1. MgCu2Zn3O6 in P31m: AM05 net moment 0.17 μB per atom
2. ScRh4 in I4/m, (110) surface, 12.9 Å slab: HSE06 computed band gap 0.00 eV
3. Zn3HgSSeTe2 in Fmm2: PET-OMat-S (machine-learned potential) volume 27.2 Å³ per atom
4. SrGaBi in Pnma, neutral Ga on the Bi site (Ga_Bi), 24-atom cell, μi = μi(pure element): MS1 (remark: doubtful: it includes the strain energy of another functional's geometry) defect formation energy 1.21 eV
5. Nb2CN in Imm2: SevenNet-0 (machine-learned potential) elastic Debye temperature 616.9 K
6. Ti3Pt2NiGe3 in Imm2, In on the Ge site (In_Ge) (next to 2 Ni, 2 Pt and 6 Ti), 1 of 12 replaced: HSE06 computed widest gap near the Fermi level 0.853 eV, computed gap between filled and empty levels 0.000 eV
7. WSb2S in C2/m, (110) surface, 15.6 Å film: r²SCAN work function 4.51 eV
8. Cs3KS2 in P-4m2: TPSSh computed widest gap near the Fermi level 2.915 eV, computed gap between filled and empty levels 2.915 eV
9. Ti2MoAu in Fm-3m: PET-OMAD-S (machine-learned potential) energy of formation -0.31 eV per atom
10. Mo4BSi in P4/mcc: GGA-PBEsol energy of formation -0.34 eV per atom
11. kesterite-type Cu2ZnGeTe4: revM06 (remark: doubtful) computed widest gap near the Fermi level 2.271 eV, computed gap between filled and empty levels 2.271 eV
12. HfZr2NbS8 in C2/m, sheet, 1 layer: MS1 work function 5.45 eV
13. CoPd2PtSe6 in R-3: r²SCAN elastic Debye temperature 231.4 K
14. ScCuPb in P-62m: vdW-DF density of states within about 0.4 eV of the Fermi level 0.314 states/eV per atom
15. InGa3P2Sb2 in P-4m2, Ge substituting for Ga (next to 4 Sb), 1 in 12: SevenNet-0 (machine-learned potential) substitution energy 0.58 eV
16. Sr2PtAuAl12 in I4/mmm: HSE06 computed band gap 0.00 eV
17. YPd2Sn in P6_3/mmc, (10-10) surface, 7.8 Å slab: r2SCAN+SOC work function 3.62 eV
18. α-copper(II) orthovanadate, B incorporated on the Cu sublattice (5-fold site), 1-in-6 replacement: HSE06 (remark: doubtful: it includes the strain energy of another functional's geometry) substitution energy -2.29 eV
19. La2Au4Al3Si in P-4m2, Pt substituting for Au (site 1 of 3), 1 in 16: r2SCAN+D3(BJ)-ATM+SOC density of states within about 0.4 eV of the Fermi level 0.463 states/eV per atom
20. Ni5Ga2Sb in I4/mmm: GGA-PBEsol volume 12.2 Å³ per atom
21. MoW3Pt4 in Fmm2: PET-OMAD-S (machine-learned potential) shear modulus (Hill average) 145.9 GPa, Young's modulus (Hill average) 377.0 GPa, highest zone-centre vibration of the computed cell 210.9 cm⁻¹, energy of mixing from MoPt and WPt in the Pmma structure -1.542 meV/atom, Poisson's ratio (Hill average) 0.292, longitudinal speed of sound in a polycrystal 5.014 km/s
22. Mg3IrGa3Ge2 in P-62m, (10-10) surface, 5.9 Å slab: GGA-PBEsol density of states within about 0.2 eV of the Fermi level 0.522 states/eV per atom
23. Zn4SiGeSe8 in I-4: HSE06 computed band gap 1.80 eV
24. ScAl2Si in I-4m2, (100) surface, 7.7 Å slab: GGA-PBEsol work function 3.93 eV